| formula | system | theory | remark | result |
|---|---|---|---|---|
| Al(CH3)3 adsorbed on the Mo(321) surface precovered with 3.0 × 10^14 (CH3)3CN/cm² | surface cell area 1.67 nm² | rev-vdW-DF2 | it may split as it lands; the layer has a lower arrangement that the search missed; the search may have missed a lower arrangement of the layer | closest Al(ads)–Mo(surf) contact 2.70 Å; closest C(ads)–Mo(surf) contact 2.35 Å; maximum Al-C bond length within the adsorbate 2.16 Å |
| interstitial H in amorphous In-Si oxide (In:Si = 5:1) | 155-atom sample no. 3 | r²SCAN + transition-state theory | a learned potential made the glass; not checked against measurements | ratio of proton to deuteron diffusion coefficients at 100 °C 2.8; ratio of proton to deuteron diffusion coefficients at 200 °C 2.0; ratio of proton to deuteron diffusion coefficients at 300 °C 1.8; ratio of proton to deuteron diffusion coefficients at 400 °C 1.7 |